DFT results

| formula | functional | remark | formation energy (against CH4(g), H2O(g) and H2(g)) [eV] |
|---|---|---|---|
| COH adsorbed on Ru(0001) | RPBE//rev-vdW-DF2 | the same calculation in rev-vdW-DF2 missed its lab check | 1.48 |